DFT results

According to rev-vdW-DF2, a single As_Al defect in the first atomic layer of RhAl(110) (Al/Rh termination) (remark: this method missed its lab check on pure metals) has a substitutional incorporation energy (As source: gaseous AsH₃ minus 3/2 H₂, Al sink: crystalline Al) of -0.34 eV and an energy of the impurity at this site relative to the same kind of site 4.3 Å deep (negative means more stable here) of -2.11 eV.
At the RPBE on rescaled rev-vdW-DF2 geometries level, a single W-for-Co substitution 2.1 Å under the mixed Al–Co termination of CoAl(110) (remark: the same calculation in rev-vdW-DF2 missed its lab check on pure metals) shows a formation energy of substitutional W on the Co site, referenced to solid W and ferromagnetic solid Co of 1.97 eV and an energy of the impurity at this site relative to the same kind of site 4.1 Å deep (negative means more stable here) of -0.89 eV.